First-principles data

| compound | symmetry | case | theory | specific surface energy [J m-2] |
|---|---|---|---|---|
| C10H8CoN8O2 | P-1 | (100) surface, ending in half a plane of O2H2 over half a plane of H, CNH2 (out of C2N2H2), half a plane of C, H, CN (out of C2N2H2), half a plane of H, H, half a plane of O2H2 and N | r2SCAN+rVV10 | 0.28 |
| orthorhombic LaInO3 | Pnma | (100) surface, ending in 2 O over LaO | r2SCAN | 1.17 |
| γ-YDS | - | (010)-oriented surface, terminated by O over O and Y | r2SCAN | 1.20 |
| SrNiSi3 | I4mm, #107 | (100)-oriented surface, terminated by SrNiSi3 over SrNiSi3 | r2SCAN | 0.94 |
| TaCrSi | P-62m, #189 | (10-10)-oriented surface, terminated by Ta over Si | r2SCAN | 3.14 |
| VMnNiPt | Pmmm, #47 | (111)-oriented surface, terminated by VMnNiPt over VMnNiPt | r2SCAN | 2.15 |
| Ba2LaAlSe5 | Cmc21 | (010) surface, ending in LaSe over Se | r2SCAN+rVV10 | 0.59 |
| Ca2CoSbO6 | P21/c | (10-1) surface, ending in 2 O over O | r2SCAN+U | 1.28 |
| spinel MgRh2O4 | - | (110)-oriented surface, terminated by half a plane of O over half a plane of Rh, half a plane of O and MgRhO2 | r2SCAN | 2.24 |
| Nb9WO25 | C2 | (10-1) surface, ending in half a plane of O over NbO | r2SCAN+U | 0.98 |
| GdCu3Fe4O12 | Im-3, #204 | (100)-oriented surface, terminated by half a plane of O over half a plane of Fe, half a plane of O and 2 O | r2SCAN+U | 1.55 |
| Ti5Te4 | I4/m, #87 | (100)-oriented surface, terminated by Te over Ti | r2SCAN | 0.45 |